First-principles data

r²SCAN+rVV10 run on CaSeTeY(11-20) (R3m), 6.3 Å thick film finished: density of states within about 0.2 eV of the Fermi level = 0.487 states/eV per atom